When Sn4Si4C5Ge3 (P3m1, trigonal) (under 3 GPa) is calculated with r2SCAN+rVV10, the density of electronic states g(E) within roughly 0.4 eV on either side of the Fermi level is 0.138 states/eV per atom.